monoclinic Co2SiP (C2/m) by DFT (r2SCAN) => bulk modulus 208 GPa